| compound | theory | result |
|---|---|---|
| orthorhombic CaCl<sub>2</sub>(010)/hexagonal MoTe<sub>2</sub>(0001) stack | r²SCAN+rVV10 with HSE06 band edges | valence band offset ΔE<sub>v</sub> (positive if lower in MoTe<sub>2</sub>) -3.20 eV; conduction band offset ΔE<sub>c</sub> (positive if lower in MoTe<sub>2</sub>) 2.63 eV |
| bcc Na(100)/tetragonal BPO<sub>4</sub>(100) interface | r²SCAN+rVV10 | shortest interatomic distance across the interface 2.24 Å; interface dipole -1.27 eV |
| monoclinic As<sub>2</sub>Te<sub>3</sub>(001)/orthorhombic Bi<sub>2</sub>TeO<sub>6</sub>(010) stack | r²SCAN+rVV10 with HSE06 band edges | valence band offset ΔE<sub>v</sub> (positive if lower in Bi<sub>2</sub>TeO<sub>6</sub>) 2.20 eV; conduction band offset ΔE<sub>c</sub> (positive if lower in Bi<sub>2</sub>TeO<sub>6</sub>) -0.104 eV |
| I4/m XeIF7(112) on Fm-3m HfO2(110) | r²SCAN+rVV10 | interfacial work of separation 1.13 J m⁻²; shortest interatomic distance across the interface 1.97 Å; interface dipole 1.93 eV |
| trigonal La<sub>2</sub>O<sub>2</sub>Se(0001)/orthorhombic Ta<sub>3</sub>N<sub>5</sub>(001) interface, coincidence cell 2 | r²SCAN+rVV10 | interfacial work of separation 1.63 J m⁻²; shortest interatomic distance across the interface 2.03 Å; interface dipole -0.573 eV |
| Hg<sub>0.1875</sub>Zn<sub>0.8125</sub>S<sub>0.25</sub>Se<sub>0.75</sub>/ZnSe heterojunction grown on GaAs(001) | HSE06 with spin–orbit coupling | conduction band offset ΔE<sub>c</sub> (positive if lower in Hg<sub>0.1875</sub>Zn<sub>0.8125</sub>S<sub>0.25</sub>Se<sub>0.75</sub>) 0.449 eV; valence band offset ΔE<sub>v</sub> (positive if lower in ZnSe) 0.0411 eV; theoretical band gap E<sub>g</sub> of Hg<sub>0.1875</sub>Zn<sub>0.8125</sub>S<sub>0.25</sub>Se<sub>0.75</sub> 1.83 eV; theoretical band gap E<sub>g</sub> of ZnSe 2.32 eV |
| P63/mmc WS2(0001) on Pmn21 Cu2HgSiSe4(110) | r²SCAN+rVV10 | interfacial work of separation 0.244 J m⁻²; shortest interatomic distance across the interface 3.19 Å; interface dipole 0.0386 eV |
| cubic K<sub>2</sub>PdCl<sub>6</sub>(111)/hexagonal ZnO(0001)B stack, coincidence cell 2 | r²SCAN+rVV10 with HSE06 band edges | valence band offset ΔE<sub>v</sub> (positive if lower in ZnO) -0.926 eV; conduction band offset ΔE<sub>c</sub> (positive if lower in ZnO) -1.31 eV |